Computed values

Calculations on the (010) surface of MnFe6Al5 [Cmmm] (18.0 Å film) with GGA-PBEsol yield a surface energy of 2.34 J m⁻².
With GGA-PBEsol, we obtain for a tricalcium dinitride(1 0 0) slab [C2/m] (d_slab = 19.4 Å) a surface energy of 0.87 J m⁻².